DFT results

Br6 Cu1 Hg2 Li1 (P1) by r²SCAN+rVV10 -> minimum copper–bromine bond distance d_min 2.41 Å, minimum mercury–bromine bond distance d_min 2.64 Å, minimum lithium–bromine bond distance d_min 2.67 Å
Fe5 Mo1 V6 (Immm) by r2SCAN -> minimum vanadium–iron bond distance d_min 2.52 Å, minimum vanadium–molybdenum bond distance d_min 2.58 Å
F5 Fe3 O1 (Cmmm) by r²SCAN+U -> minimum iron–oxygen bond distance d_min 1.88 Å, minimum iron–fluorine bond distance d_min 1.97 Å
Al4 Ir1 Pt1 Sr2 (Amm2) by r2SCAN -> minimum iridium–aluminum bond distance d_min 2.53 Å, minimum platinum–aluminum bond distance d_min 2.57 Å, minimum strontium–iridium bond distance d_min 3.07 Å, minimum strontium–platinum bond distance d_min 3.09 Å